At the r2SCAN+rVV10 level, GaAlS₃ (space group P2₁/m) shows a density-of-states mass md* for holes of 2.7 m0, a VB effective density of states at room temperature of 1.1e+20 per cm³ and an energy separation between the two highest valence bands of 0.65 eV.

At the r2SCAN+rVV10 level, NaLaI₄ (space group P2/m) shows a density-of-states mass md* for holes of 1.6 m0, a VB effective density of states at room temperature of 5.2e+19 per cm³ and an energy separation between the two highest valence bands of 0.10 eV.

According to r2SCAN+rVV10, ScSbS₃ (space group P2₁/m) has a density-of-states mass md* for holes of 0.73 m0, a VB effective density of states at room temperature of 1.6e+19 per cm³ and an energy separation between the two highest valence bands of 0.75 eV.

At the r2SCAN+U+rVV10 level, BiCrCl₆ (space group C2) shows a density-of-states mass md* for holes of 8.2 m0, a VB effective density of states at room temperature of 5.9e+20 per cm³ and an energy separation to the next valence band of the same spin of 0.07 eV.

At the r2SCAN+rVV10 level, Ca[B(OH)4]2 (space group P-1) shows a density-of-states mass md* for holes of 11 m0, a VB effective density of states at room temperature of 8.6e+20 per cm³ and an energy separation between the two highest valence bands of 0.07 eV.

At the r2SCAN+rVV10 level, antimony oxysulfide (Sb₂OS₂) (space group C2/m) shows a density-of-states mass md* for holes of 1.7 m0, a VB effective density of states at room temperature of 5.6e+19 per cm³ and an energy separation between the two highest valence bands of 0.29 eV.

According to r2SCAN+rVV10, NbIrS₄ (space group Pmn2₁) has a density-of-states mass md* for holes of 3.6 m0, a VB effective density of states at room temperature of 1.7e+20 per cm³ and an energy separation between the two highest valence bands of 0.00 eV.

According to r2SCAN+U+rVV10, MgV₃I₈ (space group C2/m) has a density-of-states mass md* for holes of 6.3 m0, a VB effective density of states at room temperature of 4e+20 per cm³ and an energy separation to the next valence band of the same spin of 0.04 eV.

According to r2SCAN+U+rVV10, FePdCl₆ (space group C2/c) has a density-of-states mass md* for holes of 12 m0, a VB effective density of states at room temperature of 1.1e+21 per cm³ and an energy separation to the next valence band of the same spin of 0.00 eV.

At the r2SCAN+rVV10 level, W(BO₃)₂ (space group C2/m) shows a density-of-states mass md* for holes of 2.8 m0, a VB effective density of states at room temperature of 1.1e+20 per cm³ and an energy separation between the two highest valence bands of 0.52 eV.

According to r2SCAN+rVV10, TbSeI (space group Pmmn) has a density-of-states mass md* for holes of 1.6 m0, a VB effective density of states at room temperature of 5.2e+19 per cm³ and an energy separation between the two highest valence bands of 0.00 eV.

According to r2SCAN+U+rVV10, ZnMoF6 (space group C2/m) has a density-of-states mass md* for holes of 9.3 m0, a VB effective density of states at room temperature of 7.1e+20 per cm³ and an energy separation to the next valence band of the same spin of 0.32 eV.

According to r2SCAN+rVV10, C₁₂H₁₄N₄O₄Zn (space group C2/c) has a density-of-states mass md* for holes of 12 m0, a VB effective density of states at room temperature of 1e+21 per cm³ and an energy separation between the two highest valence bands of 0.00 eV.

At the r2SCAN+rVV10 level, NbOCl2 (space group C2) shows a density-of-states mass md* for holes of 26 m0, a VB effective density of states at room temperature of 3.4e+21 per cm³ and an energy separation between the two highest valence bands of 1.82 eV.

According to r2SCAN+rVV10, C₇H₉CuMo₃N₅O₁₀ (space group P2₁/m) has a density-of-states mass md* for holes of 6.3 m0, a VB effective density of states at room temperature of 3.9e+20 per cm³ and an energy separation to the next valence band of the same spin of 0.04 eV.

According to r2SCAN+rVV10, HgAs₂S₄ (space group C2/m) has a density-of-states mass md* for holes of 2.2 m0, a VB effective density of states at room temperature of 8e+19 per cm³ and an energy separation between the two highest valence bands of 0.05 eV.

According to r2SCAN+rVV10, BiAtCl₂ (space group C2/m) has a density-of-states mass md* for holes of 2.5 m0, a VB effective density of states at room temperature of 9.8e+19 per cm³ and an energy separation between the two highest valence bands of 0.00 eV.

According to r2SCAN+rVV10, LiAgBr₄ (space group C2/c) has a density-of-states mass md* for holes of 1.9 m0, a VB effective density of states at room temperature of 6.4e+19 per cm³ and an energy separation between the two highest valence bands of 0.01 eV.

At the r2SCAN+rVV10 level, InSBr (space group P21/c) shows a density-of-states mass md* for holes of 2.5 m0, a VB effective density of states at room temperature of 9.7e+19 per cm³ and an energy separation between the two highest valence bands of 0.05 eV.

According to r2SCAN+rVV10, C₆H₈BaN₆O₈ (space group P1̄) has a density-of-states mass md* for holes of 16 m0, a VB effective density of states at room temperature of 1.6e+21 per cm³ and an energy separation between the two highest valence bands of 0.01 eV.

At the r2SCAN+rVV10 level, CmS₂Br₂ (space group C2/m) shows a density-of-states mass md* for holes of 14 m0, a VB effective density of states at room temperature of 1.3e+21 per cm³ and an energy separation to the next valence band of the same spin of 0.27 eV.

At the r2SCAN+rVV10 level, Bi(N3)3 (space group P-1) shows a density-of-states mass md* for holes of 1.4 m0, a VB effective density of states at room temperature of 4.2e+19 per cm³ and an energy separation between the two highest valence bands of 0.38 eV.

At the r2SCAN+rVV10 level, UH₁₂C₈O₆ (space group P1̄) shows a density-of-states mass md* for holes of 5.2 m0, a VB effective density of states at room temperature of 3e+20 per cm³ and an energy separation between the two highest valence bands of 0.19 eV.

According to r2SCAN+rVV10, C₁₆H₁₆Ag₂F₆N₂O₆S₄ (space group P1̄) has a density-of-states mass md* for holes of 6.2 m0, a VB effective density of states at room temperature of 3.9e+20 per cm³ and an energy separation between the two highest valence bands of 0.57 eV.